DFT results

FeO$_2$Tl (P2$_1$) by HSE => calculated smallest valence-to-conduction band separation at the same k-point 3.18 eV
LaSc3InN5 (P3) by r²SCAN => net spin moment 0.00 μ_B/atom